Computed values

| Formula | Space group | Theory | Bulk modulus [GPa] |
|---|---|---|---|
| orthorhombic ZnCuKTe2 | Pnma | r2SCAN meta-GGA | 36 |